compound & symmetry & case & method & remark & result & observed \\
\hline
6H-carborundum & - & (11-20) face & r2SCAN+rVV10 & - & electron affinity E$_{ea}$ calculated with a semilocal XC functional 3.80 eV; ionization energy (IE) calculated with a semilocal XC functional 6.15 eV & SiC (6H, P63mc): electron affinity = 3.7 eV (300 K); SiC (cubic, F-43m): ionisation energy = 7 eV (photoemission threshold) \\
In$_{2}$P$_{2}$Se$_{3}$S$_{5}$ (001) & Cm, monoclinic & - & r2SCAN+rVV10 & - & electron affinity E$_{ea}$ calculated with a semilocal XC functional 4.60 eV; ionization energy (IE) calculated with a semilocal XC functional 6.13 eV & - \\
ordered HgIn$_{0.5}$GaAl$_{0.5}$S$_4$ & P-4, #81 & (1 0 0) face & r2SCAN+rVV10 & - & electron affinity E$_{ea}$ calculated with a semilocal XC functional 5.03 eV; ionization energy (IE) calculated with a semilocal XC functional 7.12 eV & - \\
InSbSe3 & Pnma & (001) surface & r2SCAN+rVV10 & - & electron affinity E$_{ea}$ calculated with a semilocal XC functional 4.58 eV; ionization energy (IE) calculated with a semilocal XC functional 5.72 eV & - \\
ordered Cs$_2$NiTe$_{2.5}$S$_{0.5}$ & Pm, #6 & (0 0 1) face & r2SCAN+rVV10 & - & electron affinity E$_{ea}$ calculated with a semilocal XC functional 2.36 eV; ionization energy (IE) calculated with a semilocal XC functional 2.76 eV & - \\
NiVTcO$_7$ & P2$_1$3, #198 & (1 1 0) face & r2SCAN+U+rVV10 & - & electron affinity E$_{ea}$ calculated with a semilocal XC functional 5.77 eV; ionization energy (IE) calculated with a semilocal XC functional 7.69 eV & - \\
HgZn$_6$O$_7$ & P2$_1$, #4 & (0 0 1) face & r2SCAN+rVV10 & - & electron affinity E$_{ea}$ calculated with a semilocal XC functional 5.25 eV; ionization energy (IE) calculated with a semilocal XC functional 6.21 eV & - \\
sodium monosilicide & C2/c, #15 & (1 0 0) face & r2SCAN+rVV10 & - & electron affinity E$_{ea}$ calculated with a semilocal XC functional 1.83 eV; ionization energy (IE) calculated with a semilocal XC functional 3.25 eV & - \\
HgCdGeS4 & I-4 & (001) surface & r2SCAN+rVV10 & - & electron affinity E$_{ea}$ calculated with a semilocal XC functional 4.26 eV; ionization energy (IE) calculated with a semilocal XC functional 6.10 eV & - \\
BiMgSbO6 & P-421m & (110) surface & r2SCAN+rVV10 & - & electron affinity E$_{ea}$ calculated with a semilocal XC functional 7.29 eV; ionization energy (IE) calculated with a semilocal XC functional 7.92 eV & - \\
MgMo$_3$F$_{20}$ & P-3, #147 & (0001) face & r2SCAN+U+rVV10 & - & electron affinity E$_{ea}$ calculated with a semilocal XC functional 6.48 eV; ionization energy (IE) calculated with a semilocal XC functional 10.59 eV & - \\
Cs$_2$SnF$_4$ & Fmm2, #42 & (1 0 0) face & DFT-r2SCAN & the crystal distorts in a learned potential & electron affinity E$_{ea}$ calculated with a semilocal XC functional 1.23 eV; ionization energy (IE) calculated with a semilocal XC functional 5.10 eV & - \\
Rb$_3$SnBr$_6$ & R-3, #148 & (01-12) face & r2SCAN+rVV10 & about 0.5 eV more on a face of like energy & electron affinity E$_{ea}$ calculated with a semilocal XC functional 4.13 eV; ionization energy (IE) calculated with a semilocal XC functional 4.66 eV & - \\
Sr4Sm4Ga3AlO16 & P4mm & (111) surface & r2SCAN+rVV10 & about 0.7 eV less on a face of like energy; a learned potential puts a cut that couldn't be used 0.23 J/m² lower; 4f levels left out & electron affinity E$_{ea}$ calculated with a semilocal XC functional 2.87 eV; ionization energy (IE) calculated with a semilocal XC functional 5.26 eV & - \\
Si$_9$C$_9$F & P-3m1, #164 & (0001) face & r2SCAN+rVV10 & - & electron affinity E$_{ea}$ calculated with a semilocal XC functional 6.05 eV; ionization energy (IE) calculated with a semilocal XC functional 7.66 eV & - \\
CaTi2O5 & Pmmn & (010) surface & DFT-r2SCAN & about 1.5 eV less on a face of like energy & electron affinity E$_{ea}$ calculated with a semilocal XC functional 3.75 eV; ionization energy (IE) calculated with a semilocal XC functional 7.28 eV & - \\
InCrNbO$_7$ & Pca2$_1$, #29 & (0 1 0) face & r2SCAN+rVV10 & - & electron affinity E$_{ea}$ calculated with a semilocal XC functional 6.82 eV; ionization energy (IE) calculated with a semilocal XC functional 8.76 eV & - \\
Li4HgCdSn2S8 & P1 & (001) surface & r2SCAN+rVV10 & about 0.5 eV less on a face of like energy & electron affinity E$_{ea}$ calculated with a semilocal XC functional 4.62 eV & - \\
GeNb2Mo2S8 & P21/c & (001) surface & r2SCAN+rVV10 & - & electron affinity E$_{ea}$ calculated with a semilocal XC functional 3.89 eV; ionization energy (IE) calculated with a semilocal XC functional 4.76 eV & - \\
(100) Cl1 F2 Sc1 surface & Cmmm, No. 65 & - & r2SCAN+rVV10 & about 0.8 eV less on a face of like energy & electron affinity E$_{ea}$ calculated with a semilocal XC functional 5.00 eV; ionization energy (IE) calculated with a semilocal XC functional 9.33 eV & - \\
CsMgScSe$_2$S & P2$_1$/m, #11 & (0 0 1) face & r2SCAN+rVV10 & about 1.6 eV more on a face of like energy & electron affinity E$_{ea}$ calculated with a semilocal XC functional 0.66 eV; ionization energy (IE) calculated with a semilocal XC functional 2.84 eV & - \\
NiNb$_3$F$_{18}$ & P-3c1, #165 & (10-10) face & r2SCAN+rVV10 & the crystal distorts in a learned potential & electron affinity E$_{ea}$ calculated with a semilocal XC functional 8.51 eV; ionization energy (IE) calculated with a semilocal XC functional 9.64 eV & - \\
InGa2AlO6 & C2/c & (110) surface & r2SCAN+rVV10 & about 0.6 eV more on a face of like energy & electron affinity E$_{ea}$ calculated with a semilocal XC functional 4.39 eV; ionization energy (IE) calculated with a semilocal XC functional 7.14 eV & - \\
Bi3AsS6 & P21/m & (10-2) surface & r2SCAN+rVV10 & the crystal distorts in a learned potential & electron affinity E$_{ea}$ calculated with a semilocal XC functional 4.90 eV; ionization energy (IE) calculated with a semilocal XC functional 5.62 eV & - \\